Computed values

LuSbN2F2 (P-4m2) was studied in DFT-PBE, where its average electron effective mass equals 0.26 mₑ.
PbZrO2Se (P4mm) (+2% biaxial strain in the (100) plane, other dimensions held) was studied in DFT (LDA) (remark: doubtful), where its average electron effective mass equals 0.51 mₑ.
Within DFT-PBE, GeO4Zr (P4/nbm) is found to have an average electron effective mass of 1.04 mₑ.
alpha-N4Si3 (-0.75% biaxial strain parallel to (0001)) was studied in DFT (LDA), where its average electron effective mass equals 0.68 mₑ. In the lab, N4Si3 (amorphous) shows an electron mass of 0.5 m_e (film, approximate value).
Within DFT-r2SCAN, Sr3GeSe (P3m1) is found to have an average electron effective mass of 0.21 mₑ.
La2O6PbSn (R-3) was studied in DFT-PBE, where its average electron effective mass equals 1.10 mₑ.
Within PBEsol+D3(BJ), AlAsInP (Pmm2) (+2% [100] uniaxial strain, lateral dimensions fixed) is found to have an average electron effective mass of 0.09 mₑ.
Br4Ge (P-43m) (+3% biaxial strain parallel to (001)) was studied in r²SCAN+D3(BJ) (remark: doubtful), where its average electron effective mass equals 0.62 mₑ.
Within DFT-PBEsol, FRb2Te2Y (Cmmm) (remark: doubtful) is found to have an average electron effective mass of 0.32 mₑ.
Within DFT-r2SCAN, AsCs2I6K (Fm-3m) is found to have an average electron effective mass of 0.41 mₑ.
GeSi2O6 (C222) (+1% uniaxial strain along [100]) was studied in GLLB-SC, where its average electron effective mass equals 0.59 mₑ.
Within DFT-PBEsol, CsI3Pb (P4/mbm) (using the CsSnI3 cell parameters) is found to have an average electron effective mass of 0.16 mₑ.
Within DFT-PBE, SnSrTi2O6 (P4mm) is found to have an average electron effective mass of 0.91 mₑ.
KO3Pd2 (R-3m) was studied in RPBE (remark: doubtful), where its average electron effective mass equals 3.13 mₑ.
Within DFT-r2SCAN, LiNaO6Ta2 (R3) is found to have an average electron effective mass of 0.92 mₑ.
Within revPBE, ordered AlAs0.5Sb0.5 (P3m1) (remark: doubtful: the gap is so narrow that the bands may be inverted) is found to have an average electron effective mass of 0.09 mₑ.